First-principles data

4H-silicon carbide, substitutional Mg on the C site, 4H polytype, quasi-cubic (k) C site, charge +2, 2 unpaired electrons, Mg relaxed off the site, no free-carrier scattering, averaged over directions
functional: HSE06 (partly with r2SCAN force constants) + T-matrix and Boltzmann transport
remark: the same calculation in r2SCAN missed its lab check on dopants that give free carriers; the defect's scattering is probably a little low; leaves out scattering by the defect's spin or reorientation; may not be converged in the phonon mesh; from a small supercell, whose images affect the defect strongly
defect concentration at which κ_latt(300 K) is 10% below its defect-free value: 2.2e+18 per cm³
defect concentration at which κ_latt(300 K) is 50% below its defect-free value: 3.8e+19 per cm³